r2SCAN+rVV10 predicts that monoclinic (P21/c) ZrO2 with Yb on 12.5% of the cation sites and compensating vacancies on 3.12% of the O sites (stress-free, one quasi-random Zr28Yb4O62 cell) has a mean Z* of Yb of 3.82 e, a mean Z* of Zr of 5.22 e and a mean Z* of O of -2.60 e.